MnFeO4B (Pnma), (010) surface, half a plane of MnFeO4B termination above MnFeO4B, from the bulk band edges; HSE06; E_vac − E_CBM: 3.59 eV
ZnSmCsTe3 (Cmcm), (010) surface, Cs termination above 2 Te, from the bulk band edges; HSE06 (remark: 4f levels left out); E_vac − E_CBM: 1.31 eV
LuAP (Imma), (130) surface, half a plane of LuO termination above O, from the bulk band edges; HSE06; E_vac − E_CBM: 0.78 eV
Bi2P4O13 (C2/c), (001) surface, BiO termination above 2 O, from the bulk band edges; r²SCAN; E_vac − E_CBM: 1.62 eV